Simulation summary

hexagonal molybdenum monophosphide, -2% biaxial strain in the (10-10) plane; vdW-DF-cx; density of states within about 0.2 eV of the Fermi energy 0.394 states/eV per atom; Fermi-surface average of vF 6.169 10⁵ m/s; E_strained − E_unstrained 16.97 meV/atom; mean in-plane stress σ∥ (positive = tensile) -9.624 GPa